formula	space group	system	theory	electrical resistivity at 300 K [micro-ohm cm]
C2Nb3P	No. 194	-	DFT-PBEsol	59.6
Hf2CSb	P63/mmc	-	DFT (r2SCAN)	23.1
CaMg6Y intermetallic	No. 187	-	DFT (r2SCAN)	21.3
AgAu2Mg2Y2Zn	No. 115	lattice parameters set to Mg2Sc2Au2AgZn values	DFT (r2SCAN)	23.2
Ta3In intermetallic	No. 123	uniaxial strain ε = +2.4% along [001]	DFT-PBEsol	26.1
AlBa2SiZn2	No. 187	lattice parameters set to Ba2Zn2SiSn values	DFT-PBEsol	60.3
SrAgZnGa intermetallic	No. 160	lattice parameters set to SrPdZnGa values	DFT-PBEsol	26.6
WPtRh	I4mm	-	DFT (r2SCAN)	12.7
SrLiCu2	R-3m	-	DFT-PBEsol	10.7
Pd7Ga intermetallic	No. 225	lattice parameters set to Pd7Sn values	DFT (r2SCAN)	31.8
NbMo	Fd-3m	on the lattice of VMo	DFT-PBEsol	3.2
TaNiCu	P-6m2	-	DFT-PBEsol	24.5
HfTaAl intermetallic	No. 46	-	DFT-PBEsol	60.6
Sc3CuIn3Si2 (scandium copper indium silicide)	No. 189	-	DFT-PBEsol	36.6
Zr2MoAg intermetallic	No. 123	-	DFT-PBEsol	26.8
LaZrPd2Sb2	P-3m1	-	DFT (r2SCAN)	161.4